[r2SCAN+rVV10] laitakarite (Bi₄Se₂S): average QTAIM charge of Bi = 0.61 e, average QTAIM charge of Se = -0.72 e, average QTAIM charge of S = -1.01 e
[r²SCAN] Ba₃Au₂Sn₃ (space group Cmcm): average QTAIM charge of Ba = 1.29 e, average QTAIM charge of Au = -1.05 e, average QTAIM charge of Sn = -0.58 e